We ran HSE06 on Y$_{4}$Hf$_{3}$ZrP$_{4}$ in C2/m, monoclinic and found that its density of states within about 0.4 eV of the Fermi level is 0.697 states/eV per atom.